{"compound": "a-InGaZnO4 model prepared by cooling at 3 K/ps", "system": "Ga atom (bonded to 5 O; 3.17 Å from the defect) at an O vacancy holding one H (charge +1; as H on metal; the missing O was bonded to 3 In and 1 Zn; nearest metals In at 2.1 Å, In at 2.1 Å, In at 2.5 Å, Zn at 2.7 Å and Ga at 3.1 Å)", "method": "LAK on r²SCAN geometries", "remark": "such values missed their lab check; a learned potential made the glass", "quadrupole interaction constant C_Q of the ⁷¹Ga nucleus [MHz]": -16.0}
{"compound": "non-crystalline In–Ga–Zn oxide with [In]:[Ga]:[Zn] = 5:1:3", "system": "Ga atom (bonded to 4 O at 1.84 to 1.87 Å), pristine, quenched model 4", "method": "LAK on r²SCAN geometries", "remark": "such values missed their lab check; a learned potential made the glass", "quadrupole interaction constant C_Q of the ⁷¹Ga nucleus [MHz]": -10.7}
{"compound": "non-crystalline In–Ga–Zn oxide with [In]:[Ga]:[Zn] = 2:2:1", "system": "Ga atom (bonded to 5 O at 1.85 to 2.03 Å), pristine, quenched model 7", "method": "HSE06 on r²SCAN geometries", "remark": "such values missed their lab check; a learned potential made the glass", "quadrupole interaction constant C_Q of the ⁷¹Ga nucleus [MHz]": 15.2}
{"compound": "amorphous Ga2O3", "system": "Ga atom (bonded to 4 O; 3.07 Å from the defect) at an O vacancy (charge 0; the missing O was bonded to 3 Ga; nearest metals Ga at 1.7 Å, Ga at 1.9 Å, Ga at 3.1 Å, Ga at 3.2 Å and Ga at 3.7 Å)", "method": "r²SCAN", "remark": "such values missed their lab check; a learned potential made the glass; includes a lasting rearrangement of the glass", "quadrupole interaction constant C_Q of the ⁷¹Ga nucleus [MHz]": -21.8, "quadrupolar asymmetry parameter η_Q": 0.33}
{"compound": "Ga-Zn-O in the amorphous phase (Ga:Zn at. ratio 1:2)", "system": "Ga atom (bonded to 4 O; 2.59 Å from the defect) at an O vacancy (charge +2; the missing O was bonded to 1 Ga and 2 Zn; nearest metals Zn at 2.1 Å, Ga at 2.5 Å, Zn at 2.5 Å, Ga at 2.6 Å and Ga at 3.7 Å)", "method": "r²SCAN", "remark": "such values missed their lab check; a learned potential made the glass", "quadrupole interaction constant C_Q of the ⁷¹Ga nucleus [MHz]": -12.8, "quadrupolar asymmetry parameter η_Q": 0.85}
{"compound": "non-crystalline In–Ga–Zn oxide with [In]:[Ga]:[Zn] = 3:2:1", "system": "Ga atom (bonded to 5 O at 1.88 to 2.04 Å), pristine, quenched model 2", "method": "r²SCAN", "remark": "such values missed their lab check; a learned potential made the glass", "quadrupole interaction constant C_Q of the ⁷¹Ga nucleus [MHz]": -7.3, "quadrupolar asymmetry parameter η_Q": 0.62}
{"compound": "non-crystalline In–Ga–Zn oxide with [In]:[Ga]:[Zn] = 1:3:2", "system": "Ga atom (bonded to 4 O; 3.64 Å from the defect) at interstitial H (charge +1; as a hydroxyl; nearest metals Ga at 2.5 Å, Zn at 2.6 Å, Zn at 2.6 Å, Zn at 2.7 Å and Zn at 2.7 Å)", "method": "LAK on r²SCAN geometries", "remark": "such values missed their lab check; a learned potential made the glass", "quadrupole interaction constant C_Q of the ⁷¹Ga nucleus [MHz]": 12.5}
{"compound": "amorphous In-Ga-Zn oxide (In:Ga:Zn = 1:2:1)", "system": "Ga atom (bonded to 4 O; to 5 O without the defect; 2.42 Å from the defect) at an O vacancy holding two H (charge +2; as one H on metal and a hydroxyl; the missing O was bonded to 1 Ga and 3 Zn; nearest metals Zn at 1.8 Å, Zn at 1.9 Å, Zn at 2.1 Å, Ga at 2.4 Å and In at 3.4 Å)", "method": "LAK on r²SCAN geometries", "remark": "such values missed their lab check; a learned potential made the glass", "quadrupole interaction constant C_Q of the ⁷¹Ga nucleus [MHz]": 28.1}